Hf2SrBa3Se8 [C2] by ωB97X -> computed E_g 7.86 eV
AgTi [Pmma], under biaxial strain of +2.4% in the (010) plane, other dimensions fixed by HSE06 hybrid DFT -> lowest Γ-point phonon frequency excluding acoustic modes (imaginary reported as negative) 77.57 1/cm